First-principles data

Compound, Space group, Functional, Remark, Incompressibility [GPa]
CoCu4In, "F-43m, no. 216", PET-OMat-S (machine-learned potential), not the ground state, 119
Mg5GaSn, "P4/mmm, no. 123", hybrid DFT (HSE06), -, 45